First-principles data

formula; space group; functional; remark; E_mix (ref. PtNi3Ge4 and PtCo3Ge4, both Pm) [meV per atom]
PtCo2NiGe4; Pm; LAK; doubtful: it includes the strain energy of another functional's geometry; -4.405